Crystal & Symmetry & Method & Result \\
\hline
triclinic La$_{2}$W$_{2}$O$_{9}$ & - & r2SCAN shifted to the HSE06 gap & index of refraction at 37° to the a-axis for a wavelength of 589 nm 2.11; refractive index n for 589 nm light polarised at 33° to the c axis 2.20; principal refractive index at 589 nm (32° from b) 2.26 \\
CuMgSi$_{4}$O$_{10}$ & P4/ncc, tetragonal & r2SCAN shifted to the HSE06 gap & n$_{o}$(589 nm) 1.61; refractive index along the c axis at 589 nm 1.57 \\
Sr$_{3}$CuIrO$_{6}$ & C2/c, monoclinic & r2SCAN shifted to the HSE06 gap & index of refraction for b-polarized light (589 nm) 2.17; refractive index n for 589 nm light polarised at 37° to the c axis 2.18; index of refraction at 38° to the a-axis for a wavelength of 589 nm 3.26 \\
C$_{8}$H$_{5}$NiS$_{5}$ & P2$_{1}$, monoclinic & r2SCAN+rVV10 shifted to the HSE06 gap & index of refraction for b-polarized light (589 nm) 1.84; index of refraction at 12° to the a-axis for a wavelength of 589 nm 2.02; refractive index n for 589 nm light polarised at 21° to the c axis 4.98 \\
PbPtF$_{6}$ & R$\bar{3}$m, rhombohedral & r2SCAN shifted to the HSE06 gap & n$_{o}$(589 nm) 1.81; refractive index along the c axis at 589 nm 1.89 \\
LiF3 & R-3m & r2SCAN shifted to the HSE06 gap & n$_{o}$(589 nm) 1.33; refractive index along the c axis at 589 nm 2.91 \\
C$_{8}$H$_{8}$CaO$_{8}$ & P$\bar{1}$, triclinic & r2SCAN+rVV10 shifted to the HSE06 gap & refractive index n for 589 nm light polarised at 49° to the c axis 1.50; principal refractive index at 589 nm (26° from b) 1.96; refractive index n for 589 nm light polarised at 44° to the c axis 1.98 \\
Ag$_{6}$W$_{3}$O$_{8}$(TeO$_{3}$)$_{4}$ & C2/c, monoclinic & r2SCAN shifted to the HSE06 gap & RI (589 nm, ⊥ bc plane) 2.20; index of refraction for b-polarized light (589 nm) 2.24; refractive index along the c axis at 589 nm 2.27 \\
Li$_{5}$ReO$_{6}$ & C2/m, monoclinic & r2SCAN shifted to the HSE06 gap & refractive index n for 589 nm light polarised at 51° to the c axis 2.28; index of refraction for b-polarized light (589 nm) 2.29; index of refraction at 31° to the a-axis for a wavelength of 589 nm 2.33 \\
Cs$_{2}$CaCu$_{2}$Cl$_{6}$ & C2/m, monoclinic & r2SCAN+rVV10 shifted to the HSE06 gap & refractive index n for 589 nm light polarised at 15° to the c axis 1.74; index of refraction for b-polarized light (589 nm) 1.76; index of refraction at 17° to the a-axis for a wavelength of 589 nm 1.77 \\
LiSr$_{2}$C$_{3}$H & P4/mbm, tetragonal & r2SCAN shifted to the HSE06 gap & n$_{o}$(589 nm) 2.93; refractive index along the c axis at 589 nm 2.51 \\
Rb3CaSn2Br9 & P-3m1 & r2SCAN+rVV10 shifted to the HSE06 gap & n$_{o}$(589 nm) 2.16; refractive index along the c axis at 589 nm 2.15 \\
C$_{2}$H$_{8}$Cl$_{2}$N$_{4}$NiS$_{2}$ & Cc, monoclinic & r2SCAN+rVV10 shifted to the HSE06 gap & index of refraction for b-polarized light (589 nm) 1.71; refractive index at 589 nm nearly normal to the ab plane 1.83; index of refraction at 5° to the a-axis for a wavelength of 589 nm 1.90 \\
CuInAl$_{4}$S$_{8}$ & R3m, rhombohedral & r2SCAN shifted to the HSE06 gap & n$_{o}$(589 nm) 2.61; refractive index along the c axis at 589 nm 2.62 \\
CaMnSnO4 & Imma & r2SCAN+U shifted to the HSE06 gap & index of refraction for a-polarized light (589 nm) 1.93; index of refraction for b-polarized light (589 nm) 1.89; refractive index along the c axis at 589 nm 1.92 \\
La$_{2}$ZnNiO$_{6}$ & C2/m, monoclinic & r2SCAN+U shifted to the HSE06 gap & index of refraction at 48° to the a-axis for a wavelength of 589 nm 2.96; index of refraction for b-polarized light (589 nm) 2.99; refractive index n for 589 nm light polarised at 13° to the c axis 3.04 \\
K$_{4}$IO$_{5}$ & I4, tetragonal & r2SCAN shifted to the HSE06 gap & n$_{o}$(589 nm) 1.72; refractive index along the c axis at 589 nm 1.65 \\
Rb2HfO3 & Cmcm & r2SCAN shifted to the HSE06 gap & index of refraction for a-polarized light (589 nm) 1.75; index of refraction for b-polarized light (589 nm) 1.80; refractive index along the c axis at 589 nm 1.77 \\
PdZrF6 & R-3 & r2SCAN shifted to the HSE06 gap & n$_{o}$(589 nm) 1.57; refractive index along the c axis at 589 nm 1.58 \\
RbCuSe$_{4}$ & P2$_{1}$2$_{1}$2$_{1}$, orthorhombic & r2SCAN+rVV10 shifted to the HSE06 gap & index of refraction for a-polarized light (589 nm) 3.57; index of refraction for b-polarized light (589 nm) 3.41; refractive index along the c axis at 589 nm 2.74 \\
C$_{18}$H$_{12}$Cl$_{2}$N$_{2}$O & P$\bar{1}$, triclinic & r2SCAN+rVV10 shifted to the HSE06 gap & principal refractive index at 589 nm (40° from b) 1.62; index of refraction at 19° to the a-axis for a wavelength of 589 nm 2.13; refractive index n for 589 nm light polarised at 42° to the c axis 2.28 \\
Sn$_{5}$Se$_{4}$ & P2$_{1}$/c, monoclinic & r2SCAN+rVV10 shifted to the HSE06 gap & RI at 589 nm (almost normal to the bc plane) 3.76; index of refraction for b-polarized light (589 nm) 3.78; refractive index n for 589 nm light polarised at 8° to the c axis 3.62 \\
C5H8ClNO3 & P212121 & r2SCAN+rVV10 shifted to the HSE06 gap & index of refraction for a-polarized light (589 nm) 1.64; index of refraction for b-polarized light (589 nm) 1.59; refractive index along the c axis at 589 nm 1.60 \\
Cs$_{2}$AgPdBr$_{5}$ & P4/mmm, tetragonal & r2SCAN+rVV10 shifted to the HSE06 gap & n$_{o}$(589 nm) 2.70; refractive index along the c axis at 589 nm 2.00 \\